## Li2AgVCl6 in R3
r²SCAN+U results
n-type DOS effective mass: 3.5 m_e
NC (300 K): 1.7e+20 per cm³
spacing of the two lowest conduction bands in the spin channel of the CBM: 1.47 eV
energy of the opposite-spin conduction band minimum above the CBM: 1.26 eV
mh: 6.3 m_e
m*_DOS,h: 9.7 m_e

## CsAgCaBr4 in P21/m
r²SCAN+rVV10 results
n-type DOS effective mass: 0.39 m_e
NC (300 K): 6.1e+18 per cm³
energy separation between the two lowest conduction bands: 1.18 eV
mh: 1.9 m_e
m*_DOS,h: 5.1 m_e
300 K effective density of valence-band states NV: 2.9e+20 per cm³

## KZn2Cl5 in P21/m
r²SCAN+rVV10 results
n-type DOS effective mass: 0.46 m_e
NC (300 K): 7.7e+18 per cm³
energy separation between the two lowest conduction bands: 1.23 eV
mh: 6.2 m_e
m*_DOS,h: 9.2 m_e
300 K effective density of valence-band states NV: 7e+20 per cm³

## KBi4F13 in I-4
r2SCAN results
n-type DOS effective mass: 4.6 m_e
NC (300 K): 2.5e+20 per cm³
energy separation between the two lowest conduction bands: 0.38 eV
mh: 6.1 m_e
m*_DOS,h: 7.5 m_e
300 K effective density of valence-band states NV: 5.1e+20 per cm³

## KGdPdO3 in C2/m
r2SCAN results
n-type DOS effective mass: 3.4 m_e
NC (300 K): 1.6e+20 per cm³
spacing of the two lowest conduction bands in the spin channel of the CBM: 0.13 eV
mh: 2.5 m_e
m*_DOS,h: 10 m_e
300 K effective density of valence-band states NV: 8.1e+20 per cm³

## Ba3CeNi2O8 in P-3m1
r²SCAN+U results
n-type DOS effective mass: 4.0 m_e
NC (300 K): 2e+20 per cm³
spacing of the two lowest conduction bands in the spin channel of the CBM: 0.47 eV
mh: 6.5 m_e
m*_DOS,h: 6.6 m_e
300 K effective density of valence-band states NV: 4.2e+20 per cm³

## Cr2SiO4 in Fddd
r²SCAN+U results
n-type DOS effective mass: 2.0 m_e
NC (300 K): 6.8e+19 per cm³
spacing of the two lowest conduction bands in the spin channel of the CBM: 0.06 eV
mh: 5.3 m_e
m*_DOS,h: 12 m_e
300 K effective density of valence-band states NV: 1e+21 per cm³

## C16H16 in P21/c
r²SCAN+rVV10 results
n-type DOS effective mass: 2.0 m_e
NC (300 K): 6.8e+19 per cm³
energy separation between the two lowest conduction bands: 0.24 eV
mh: 2.1 m_e
m*_DOS,h: 3.0 m_e
300 K effective density of valence-band states NV: 1.3e+20 per cm³